DFT results

## Si occupying one C site near the interface between (11$\bar{2}$0)-oriented 4H-SiC and its SiO$_{2}$ overlayer, 0.3 Å into the 4H-SiC from interface 2, at a site bonded to 1 O + 3 Si
hybrid DFT (HSE06) results
remark: one site in one model; one charge is only metastable; includes a wider rearrangement of the stack; its depth differs with its charge; this method missed its lab check; includes rebonding
Franck–Condon level for -1 → 0 above the valence band top of 4H-SiC: 1.51 eV
reorganisation energy released in charge state 0 after vertical charge transition from -1: 2.46 eV
mass-weighted structural difference between the equilibrium geometries in charge states 0 and -1: 16.1 amu^½ Å